Calculated properties

| Compound | Space group | Functional | Remark | Result |
|---|---|---|---|---|
| Na2LiAu3C6 | R32 | DFT-PBEsol | doubtful | hole effective mass m_h* harmonically averaged over directions 0.862 m0 |
| tetragonal Cu2GaScS4 | I-42m, #121 | DFT-PBEsol | - | hole effective mass m_h* harmonically averaged over directions 1.120 m0; arithmetic mean of the Voigt and Reuss shear moduli 16.20 GPa; polycrystalline Young's modulus (Hill) 45.68 GPa; stiffness matrix element C11 101.7 GPa; stiffness matrix element C12 90.06 GPa |
| trigonal Cd2Hg3Zn3S8 | P3m1, #156 | optPBE-vdW | doubtful: the gap is so narrow that the bands may be inverted | hole effective mass m_h* harmonically averaged over directions 0.182 m0 |
| tetragonal NaCa2AsO | P4/mmm, #123 | SOGGA | - | hole effective mass m_h* harmonically averaged over directions 0.175 m0; arithmetic mean of the Voigt and Reuss shear moduli 49.30 GPa; polycrystalline Young's modulus (Hill) 117.2 GPa; stiffness matrix element C11 137.6 GPa; stiffness matrix element C12 38.31 GPa |
| CsAlS2 | Ama2 | DFT-r2SCAN | doubtful | hole effective mass m_h* harmonically averaged over directions 3.342 m0 |
| monoclinic MgZnCd2TeSe3 | Cm, #8 | DFT-PBEsol | - | hole effective mass m_h* harmonically averaged over directions 0.243 m0; arithmetic mean of the Voigt and Reuss shear moduli 16.67 GPa; polycrystalline Young's modulus (Hill) 44.96 GPa; highest phonon frequency at q = 0 for the cell used in the calculation 295.6 cm-1; energy of mixing ΔE_mix (reference states: MgZnCd2Te4 and MgZnCd2Se4, both in space group Cm) 30.03 meV/atom; isotropic Poisson ratio (VRH) 0.348 |
| tetragonal TaNbCo2SiGe | I-4, #82 | WC | doubtful | hole effective mass m_h* harmonically averaged over directions 0.604 m0 |
| monoclinic YAgSe2 | P2/m, #10 | DFT-PBEsol | - | hole effective mass m_h* harmonically averaged over directions 0.307 m0; arithmetic mean of the Voigt and Reuss shear moduli 20.06 GPa; polycrystalline Young's modulus (Hill) 53.34 GPa; isotropic Poisson ratio (VRH) 0.330; longitudinal wave velocity of the polycrystalline aggregate 3.666 km s⁻¹ |
| rhombohedral MgCd4S2Se3 | R3m, #160 | DFT-r2SCAN | - | hole effective mass m_h* harmonically averaged over directions 0.348 m0 |
| HfZrPtSe6 | Cm | rVV10 | - | hole effective mass m_h* harmonically averaged over directions 0.474 m0 |
| In3P2As | P-4m2 | SCAN+rVV10 | - | hole effective mass m_h* harmonically averaged over directions 0.109 m0 |
| Zn6S3Se2Te | P31m | DFT-r2SCAN | - | hole effective mass m_h* harmonically averaged over directions 0.357 m0 |
| CaCu2SiO4 | I-42m | DFT-PBEsol | doubtful: the gap is so narrow that the bands may be inverted | hole effective mass m_h* harmonically averaged over directions 2.338 m0 |
| Na2TeBr6 | Fm-3m | DFT-PBEsol | - | hole effective mass m_h* harmonically averaged over directions 1.292 m0 |
| tetragonal InAl2P2As | I-4m2, #119 | MVS | - | hole effective mass m_h* harmonically averaged over directions 0.336 m0 |
| KLaCs2I6 | R3 | DFT-PBEsol | doubtful | hole effective mass m_h* harmonically averaged over directions 1.087 m0 |
| Zr4Pt3NiGe4 | R3m | DFT-PBEsol | - | hole effective mass m_h* harmonically averaged over directions 0.505 m0; arithmetic mean of the Voigt and Reuss shear moduli 67.72 GPa; polycrystalline Young's modulus (Hill) 177.5 GPa; stiffness matrix element C11 249.8 GPa; stiffness matrix element C12 112.8 GPa |
| cubic Ca3SbBr3 | Pm-3m, #221 | MGGAC | - | hole effective mass m_h* harmonically averaged over directions 0.442 m0 |
| triclinic CaAg2SiS3Se | P1, #1 | optPBE-vdW | - | hole effective mass m_h* harmonically averaged over directions 0.424 m0 |
| trigonal strontium metaphosphate | P-31m, #162 | DFT-PBEsol | doubtful | hole effective mass m_h* harmonically averaged over directions 5.315 m0 |
| K4HgSb2 | R-3m | DFT-r2SCAN | doubtful | hole effective mass m_h* harmonically averaged over directions 1.586 m0 |
| monoclinic WMo2STe4Se | Cm, #8 | r²SCAN+rVV10 | - | hole effective mass m_h* harmonically averaged over directions 1.276 m0; highest phonon frequency at q = 0 for the cell used in the calculation 372.2 cm-1; energy of mixing ΔE_mix (reference states: WMo2SSe5 and WMo2STe5, both in space group Cm) 7.647 meV/atom |
| trigonal Sc2InAlN4 | P3m1, #156 | DFT-r2SCAN | - | hole effective mass m_h* harmonically averaged over directions 0.632 m0 |
| orthorhombic La2SeSCl2 | Pmn2_1, #31 | optB88-vdW | - | hole effective mass m_h* harmonically averaged over directions 0.750 m0; energy of mixing ΔE_mix (reference states: LaSeCl and LaSCl, both in space group Pnma) 5.504 meV/atom |
| rhombohedral SrTiBr6 | R-3m, #166 | DFT-r2SCAN | - | hole effective mass m_h* harmonically averaged over directions 3.187 m0 |
| monoclinic Pb4Cd2S3Se3 | C2/m, #12 | DFT-r2SCAN | - | hole effective mass m_h* harmonically averaged over directions 0.264 m0 |
| Sr2CrO2Cl2 | I4/mmm | DFT-PBEsol | not the ground state | hole effective mass m_h* harmonically averaged over directions 1.960 m0; arithmetic mean of the Voigt and Reuss shear moduli 40.40 GPa; polycrystalline Young's modulus (Hill) 100.8 GPa; stiffness matrix element C11 176.6 GPa; stiffness matrix element C12 52.74 GPa; stiffness matrix element C13 33.38 GPa |
| trigonal Mg8SeTe7 | P3m1, #156 | r²SCAN+rVV10 | - | hole effective mass m_h* harmonically averaged over directions 0.666 m0 |
| AgCuCdSiS4 | I-4 | DFT-PBEsol | - | hole effective mass m_h* harmonically averaged over directions 0.443 m0; arithmetic mean of the Voigt and Reuss shear moduli 23.87 GPa; polycrystalline Young's modulus (Hill) 64.94 GPa; stiffness matrix element C11 101.4 GPa; stiffness matrix element C12 70.82 GPa |
| tetragonal Ca4ClF3At4 | I-42m, #121 | r²SCAN+D3(BJ)-ATM | doubtful | hole effective mass m_h* harmonically averaged over directions 0.768 m0 |
| rhombohedral CsTlO2 | R-3m, #166 | PBEsol+SOC | doubtful | hole effective mass m_h* harmonically averaged over directions 1.199 m0 |
| trigonal Zn2Al2Se5 | P-3m1, #164 | TM | - | hole effective mass m_h* harmonically averaged over directions 0.589 m0 |